Formula & Symmetry & Theory & Permittivity at 633 nm (ε1) & Permittivity at 633 nm (ε2) \\
\hline
CaLa$_2$Pd$_9$ & R$\bar{3}$m & DFT (r2SCAN) & -3.5 & 21 \\
AgZnGa & C2/m & DFT (r2SCAN) & -19 & 19 \\
LaMgCu2Al & I-4m2 & DFT (r2SCAN) & -7.0 & 17 \\
Hf$_2$AlSi & Amm2 & DFT (r2SCAN) & 4.8 & 17 \\
Sc2PdZn16 & R3m & DFT (r2SCAN) & -0.51 & 20 \\
Sc$_6$C$_2$NSe$_3$ & C2/m & DFT (r2SCAN) & 13 & 5.9 \\
SrCa$_2$Ag$_4$ & Immm & DFT (r2SCAN) & -10 & 9.9 \\
HfPd & Cmcm & DFT (r2SCAN) & -2.8 & 17 \\